According to hybrid DFT (HSE06), Ag₃B₆IO₁₀ in Pnma, orthorhombic has a computed bandgap energy of 4.1 eV.

According to hybrid DFT (HSE06), Cu₂NiO₅Si in C2/m, monoclinic has a computed bandgap energy of 3.5 eV.

At the r2SCAN+rVV10 level, Bi₂Cs₃ in C2/c, monoclinic shows a computed bandgap energy of 0.0 eV.

At the hybrid DFT (HSE06) level, Mn2PdO6 in P-31m shows a computed bandgap energy of 3.2 eV.

At the hybrid DFT (HSE06) level, Ba₂FeO₅Y in Cmc2₁, orthorhombic shows a computed bandgap energy of 4.2 eV.

According to hybrid DFT (HSE06), CuCoCrO4 in P4122 has a computed bandgap energy of 2.2 eV.

According to hybrid DFT (HSE06), La8Te4SeS3 in R-3m has a computed bandgap energy of 0.0 eV.

At the hybrid DFT (HSE06) level, In₂K₂O₆Pb in C2/m, monoclinic shows a computed bandgap energy of 3.1 eV.